DFT results

Within r2SCAN meta-GGA, the Σ9 (114)[1-10] symmetric tilt grain boundary in bcc Nb (remark: a lower structure may exist) is found to have a distance from the center of the largest interstitial hole to the nearest nucleus of 2.00 angstrom.